Calculated properties

| crystal | symmetry | case | experiment | method | result |
|---|---|---|---|---|---|
| SiC | Imm2 | - | SiC (3C, F-43m): Debye temperature 1200 K (300 K); SiC (phase not stated): shear modulus 169 GPa (296 K, listed among synthetic fibers), Young's modulus 470 GPa (platelets), longitudinal speed of sound 13.06 km/s, transverse speed of sound 7485 m/s (ceramic); SiC (α, P63mc): Poisson's ratio 0.168 | SevenNet-0 (machine-learned potential) | polycrystalline shear modulus in the Voigt-Reuss-Hill approximation 88.01 GPa; Hill Young's modulus E$_H$ 220.4 GPa; Poisson's ratio (Hill) 0.252; polycrystalline longitudinal sound velocity 9.153 km/s; polycrystalline transverse sound velocity 5.269 km/s; Debye temperature Θ$_D$ from the average sound velocity 795.5 K |
| beta-mercuric sulfide | F$\bar{4}$3m | on the lattice of CdS | unstrained HgS (cubic, F-43m): C11 81.3 GPa, C44 26.4 GPa; unstrained HgS (β, F-43m): C12 62.2 GPa (300 K) | DFT-PBEsol | polycrystalline shear modulus in the Voigt-Reuss-Hill approximation 12.90 GPa; Hill Young's modulus E$_H$ 36.53 GPa; elastic stiffness c11 81.43 GPa; elastic stiffness c12 68.52 GPa; elastic stiffness c44 20.43 GPa; Poisson's ratio (Hill) 0.416 |
| hexagonal manganese(II) sulfide | P6$_3$/mmc | on the lattice of MnSe | unstrained MnS (NaCl type, Fm-3m): Debye temperature 299 K (298 K, diffraction, X-ray Debye-Waller factors) | PET-OMat-S (machine-learned potential) | polycrystalline shear modulus in the Voigt-Reuss-Hill approximation 14.23 GPa; Hill Young's modulus E$_H$ 35.76 GPa; Poisson's ratio (Hill) 0.257; polycrystalline longitudinal sound velocity 3.391 km/s; polycrystalline transverse sound velocity 1.941 km/s; Debye temperature Θ$_D$ from the average sound velocity 240.1 K |
| tetragonal KLiN$_2$Pb | P$\bar{4}$m2 | - | - | PET-MAD-S 1.6 (machine-learned potential) | polycrystalline shear modulus in the Voigt-Reuss-Hill approximation 15.59 GPa; Hill Young's modulus E$_H$ 42.28 GPa; elastic stiffness c11 102.1 GPa; elastic stiffness c12 32.24 GPa; elastic stiffness c13 25.60 GPa; elastic stiffness c33 76.00 GPa |